Simulation summary

amorphous Al2O3 with 7.2 OH per nm², surface Al atom (bonded to 5 O, and to F of the adsorbate; 3.5 Å below the adsorbate-free surface's top heavy atom) beside reacted XeF2 (split into Xe (with no bond to the surface) and 2 × F (on Al)), coverage 0.90 per nm² by HSE06 ΔSCF on r2SCAN+rVV10 geometries (remark: its lab check passed, but had no case like this; one small patch, and a learned potential made the glass; the surface is metastable, as it has a lower form; other products may be lower) → core-level Al 2p3/2 binding-energy shift (relative to the substrate's own line) -0.06 eV